{"formula": "surface reaction CH4_ads → CH3_ads + H_ads on single-crystal Mo(110)", "xc": "rev-vdW-DF2", "r(C···H) of the scissile bond in the transition structure [angstrom]": 1.37, "absolute value of the transition-state imaginary frequency, frozen slab [cm^-1]": 1002, "Q_ads^TS (Bader, net) [e]": -0.33, "ZPVE correction to the forward barrier height [eV]": -0.15}
{"formula": "the reaction Rh(C2H4)2(Cp)* → Rh(cyclo[CCHCHCHCH])(C2H4)2* + H* on Rh(111) precovered with 1.9 (Cp) per nm²", "case": "1.57 nm² cell", "xc": "rev-vdW-DF2", "r(C···H) of the scissile bond in the transition structure [angstrom]": 1.51, "absolute value of the transition-state imaginary frequency, frozen slab [cm^-1]": 733, "Q_ads^TS (Bader, net) [e]": -0.12, "ZPVE correction to the forward barrier height [eV]": -0.10}
{"formula": "reaction Ru(EtCp)2* + O* → Ru(cyclo[C(CH2CH3)CCHCHCH])(EtCp)* + OH* on Ru(10-15)", "xc": "rev-vdW-DF2", "r(C···H) of the scissile bond in the transition structure [angstrom]": 1.32, "TS H···O distance (bond formation) [angstrom]": 1.29, "absolute value of the transition-state imaginary frequency, frozen slab [cm^-1]": 1379, "Q_ads^TS (Bader, net) [e]": -1.20, "ZPVE correction to the forward barrier height [eV]": -0.06}
{"formula": "reaction Ir(EtCp)(chd)* → Ir(cyclo[C(CHCH3)CHCHCHCH])(chd)* + H* on Ir(111) precovered with 5.0 O per nm²", "case": "1.61 nm² cell, chd: 1,3-cyclohexadiene", "xc": "rev-vdW-DF2", "r(C···H) of the scissile bond in the transition structure [angstrom]": 1.50, "absolute value of the transition-state imaginary frequency, frozen slab [cm^-1]": 811, "Q_ads^TS (Bader, net) [e]": 0.41, "ZPVE correction to the forward barrier height [eV]": -0.17}
{"formula": "reaction tmeda* → CH3N(CH2)CH2CH2N(CH3)CH3* + H* on Al/Co-terminated CoAl(110)", "case": "tmeda: tetramethylethylenediamine", "xc": "rev-vdW-DF2", "r(C···H) of the scissile bond in the transition structure [angstrom]": 1.46, "absolute value of the transition-state imaginary frequency, frozen slab [cm^-1]": 925, "Q_ads^TS (Bader, net) [e]": -0.46, "ZPVE correction to the forward barrier height [eV]": -0.15}
{"formula": "splitting of cyclo[CCHCHCHCHCH] into cyclo[CCCHCHCHCH] and atomic hydrogen on silicon-terminated tetragonal WSi2(112) (all species adsorbed)", "xc": "rev-vdW-DF2", "r(C···H) of the scissile bond in the transition structure [angstrom]": 1.64, "absolute value of the transition-state imaginary frequency, frozen slab [cm^-1]": 404, "Q_ads^TS (Bader, net) [e]": -1.27, "ZPVE correction to the forward barrier height [eV]": -0.19}
{"formula": "surface decomposition of CH3NCNCH3* to CH3NCNCH2* + H* on the Si termination of CoSi2(111)", "xc": "rev-vdW-DF2", "r(C···H) of the scissile bond in the transition structure [angstrom]": 1.54, "absolute value of the transition-state imaginary frequency, frozen slab [cm^-1]": 893, "Q_ads^TS (Bader, net) [e]": -0.92, "ZPVE correction to the forward barrier height [eV]": -0.22}
{"formula": "decomposition of chemisorbed or physisorbed CH2CHCH to surface-bound CHCHCH and H on Al/Ir-terminated IrAl(110)", "xc": "rev-vdW-DF2", "r(C···H) of the scissile bond in the transition structure [angstrom]": 1.51, "absolute value of the transition-state imaginary frequency, frozen slab [cm^-1]": 792, "Q_ads^TS (Bader, net) [e]": -0.49, "ZPVE correction to the forward barrier height [eV]": -0.13}
{"formula": "the reaction C2H2* → CHC* + H* on W(110)", "xc": "rev-vdW-DF2", "r(C···H) of the scissile bond in the transition structure [angstrom]": 1.66, "absolute value of the transition-state imaginary frequency, frozen slab [cm^-1]": 1056, "Q_ads^TS (Bader, net) [e]": -1.42, "ZPVE correction to the forward barrier height [eV]": -0.17}
{"formula": "the reaction CH3NC* + O* → CH2NC* + OH* on Cu(111)", "xc": "rev-vdW-DF2", "r(C···H) of the scissile bond in the transition structure [angstrom]": 1.52, "TS H···O distance (bond formation) [angstrom]": 1.14, "absolute value of the transition-state imaginary frequency, frozen slab [cm^-1]": 928, "Q_ads^TS (Bader, net) [e]": -1.07, "ZPVE correction to the forward barrier height [eV]": -0.15}
{"formula": "reaction cyclo[C(CH3)CH2CH2CHCH]* → MeCpH* + H* on Sc/Si-terminated ScSi(010) (axes c < a < b)", "case": "MeCpH: 1-methylcyclopentadiene", "xc": "rev-vdW-DF2", "remark": "the barrier may be too low, as DFT didn't follow the whole path", "r(C···H) of the scissile bond in the transition structure [angstrom]": 1.83, "absolute value of the transition-state imaginary frequency, frozen slab [cm^-1]": 597, "Q_ads^TS (Bader, net) [e]": -1.25, "ZPVE correction to the forward barrier height [eV]": -0.19}
{"formula": "the reaction cyclo[C(CHC)CHCHCHCH]* → cyclo[C(CHC)CCHCHCH]* + H* on Al-terminated RuAl(100)", "xc": "rev-vdW-DF2", "remark": "the program warned about an electronic state", "r(C···H) of the scissile bond in the transition structure [angstrom]": 1.25, "absolute value of the transition-state imaginary frequency, frozen slab [cm^-1]": 99, "Q_ads^TS (Bader, net) [e]": -2.41, "ZPVE correction to the forward barrier height [eV]": -0.12}
{"formula": "reaction IrCp(CO)2* → Ir(cyclo[CCHCHCHCH])(CO)2* + H* on Si-terminated IrSi(011) (axes b < a < c)", "xc": "rev-vdW-DF2", "r(C···H) of the scissile bond in the transition structure [angstrom]": 1.45, "absolute value of the transition-state imaginary frequency, frozen slab [cm^-1]": 1066, "Q_ads^TS (Bader, net) [e]": -0.98, "ZPVE correction to the forward barrier height [eV]": -0.19}
{"formula": "the reaction CH3CH2CH2* → CH3CHCH2* + H* on N-terminated ε-TaN(10-11)", "xc": "rev-vdW-DF2", "r(C···H) of the scissile bond in the transition structure [angstrom]": 1.47, "absolute value of the transition-state imaginary frequency, frozen slab [cm^-1]": 532, "Q_ads^TS (Bader, net) [e]": -0.46, "ZPVE correction to the forward barrier height [eV]": -0.13}
{"formula": "reaction cyclo[CCHCHCHCHCH]* → cyclo[CCCHCHCHCH]* + H* on Si-terminated hexagonal MoSi2(10-11)", "xc": "rev-vdW-DF2", "r(C···H) of the scissile bond in the transition structure [angstrom]": 1.46, "absolute value of the transition-state imaginary frequency, frozen slab [cm^-1]": 858, "Q_ads^TS (Bader, net) [e]": -1.07, "ZPVE correction to the forward barrier height [eV]": -0.18}
{"formula": "reaction CpH* → (Cp)* + H* on Al-terminated γ-TiAl(110)", "xc": "rev-vdW-DF2", "r(C···H) of the scissile bond in the transition structure [angstrom]": 1.46, "absolute value of the transition-state imaginary frequency, frozen slab [cm^-1]": 1171, "Q_ads^TS (Bader, net) [e]": -0.59, "ZPVE correction to the forward barrier height [eV]": -0.18}
{"formula": "the reaction CH2CN* → CHCN* + H* on Co(0001)", "xc": "rev-vdW-DF2", "r(C···H) of the scissile bond in the transition structure [angstrom]": 1.59, "absolute value of the transition-state imaginary frequency, frozen slab [cm^-1]": 877, "Q_ads^TS (Bader, net) [e]": -0.91, "ZPVE correction to the forward barrier height [eV]": -0.15}
{"formula": "reaction Me-amd* → CH3NC(CH3)NCH2* + H* on Co/Si-terminated CoSi(100)", "case": "Me-amd: N,N'-dimethylacetamidinate", "xc": "rev-vdW-DF2", "r(C···H) of the scissile bond in the transition structure [angstrom]": 1.70, "absolute value of the transition-state imaginary frequency, frozen slab [cm^-1]": 603, "Q_ads^TS (Bader, net) [e]": -0.85, "ZPVE correction to the forward barrier height [eV]": -0.15}
{"formula": "the reaction CH* → C* + H* on Si-terminated NiSi2(111)", "xc": "rev-vdW-DF2", "r(C···H) of the scissile bond in the transition structure [angstrom]": 1.95, "absolute value of the transition-state imaginary frequency, frozen slab [cm^-1]": 727, "Q_ads^TS (Bader, net) [e]": -1.98, "ZPVE correction to the forward barrier height [eV]": -0.15}
{"formula": "dissociation of adsorbed N(CH3)2 into adsorbed CH3NCH2 and H on Si/Ti-terminated C54 TiSi2(131) (a < b < c setting)", "xc": "rev-vdW-DF2", "r(C···H) of the scissile bond in the transition structure [angstrom]": 1.64, "absolute value of the transition-state imaginary frequency, frozen slab [cm^-1]": 818, "Q_ads^TS (Bader, net) [e]": -1.35, "ZPVE correction to the forward barrier height [eV]": -0.16}
{"formula": "the reaction (Cp)* → cyclo[CCHCHCHCH]* + H* on Al/Ni-terminated NiAl(110)", "xc": "rev-vdW-DF2", "remark": "the barrier may be too low, as DFT didn't follow the whole path", "r(C···H) of the scissile bond in the transition structure [angstrom]": 1.81, "absolute value of the transition-state imaginary frequency, frozen slab [cm^-1]": 694, "Q_ads^TS (Bader, net) [e]": -1.17, "ZPVE correction to the forward barrier height [eV]": -0.17}
{"formula": "the reaction CH3NHCH2CH2* → CH3NHCH2CH* + H* on Ni/Si-terminated NiSi(111)", "xc": "rev-vdW-DF2", "r(C···H) of the scissile bond in the transition structure [angstrom]": 1.67, "absolute value of the transition-state imaginary frequency, frozen slab [cm^-1]": 801, "Q_ads^TS (Bader, net) [e]": -1.06, "ZPVE correction to the forward barrier height [eV]": -0.17}
{"formula": "the reaction CH2CHC* → CHCHC* + H* on Al-terminated θ-CuAl2(001)", "xc": "rev-vdW-DF2", "r(C···H) of the scissile bond in the transition structure [angstrom]": 1.69, "absolute value of the transition-state imaginary frequency, frozen slab [cm^-1]": 928, "Q_ads^TS (Bader, net) [e]": -2.83, "ZPVE correction to the forward barrier height [eV]": -0.19}
{"formula": "decomposition of chemisorbed or physisorbed CH2OH to surface-bound CHOH and H on Al/Rh-terminated RhAl(110)", "xc": "rev-vdW-DF2", "r(C···H) of the scissile bond in the transition structure [angstrom]": 1.63, "absolute value of the transition-state imaginary frequency, frozen slab [cm^-1]": 759, "Q_ads^TS (Bader, net) [e]": -0.51, "ZPVE correction to the forward barrier height [eV]": -0.15}